1. Ga4AlP5 in R3m, on the lattice of In4AlP5: r2SCAN meta-GGA calculated smallest direct gap 0.707 eV
2. monoclinic WMoO₆ in Pm, +3.6% isotropic strain within the (001) plane: PBE0@PBE calculated smallest direct gap 5.025 eV
3. SnS, sheet, +1.6% uniaxial strain along a shortest lattice vector: PET-OMat-S (machine-learned potential) lowest optical phonon at the zone centre (negative if imaginary) 48.80 cm⁻¹
4. orthorhombic CdHgSTe in Pmm2, +2% (001) biaxial strain, out-of-plane dimension fixed: r2SCAN meta-GGA (remark: doubtful: the gap is so narrow that the bands may be crossed or inverted) calculated smallest direct gap 0.112 eV
5. rhombohedral TiBiFe₂O₆ in R3, pressure: 6 GPa: r2SCAN meta-GGA (remark: not the ground state) density of states within about 0.2 eV of the Fermi level 0.459 states/eV per atom, spin polarisation near the Fermi level -100 %, largest spin moment on one atom 3.910 μB
6. cubic ScCd₃C in Pm3̄m, constrained to the ScAg₃C lattice: DFT-LDA (remark: doubtful) density of states within about 0.2 eV of the Fermi level 0.368 states/eV per atom, elastic constant C11 278.3 GPa
7. NbCo2 in Fd-3m, +0.5% biaxial strain in the (111) plane: PET-OMat-S (machine-learned potential) energy relative to the unstrained cell 0.821 meV/atom, mean in-plane stress, positive in tension 2.016 GPa
8. HfZr2TiN4 in Pmm2, +2% biaxial strain in the (001) plane: LDA (VWN) density of states within about 0.2 eV of the Fermi level 0.318 states/eV per atom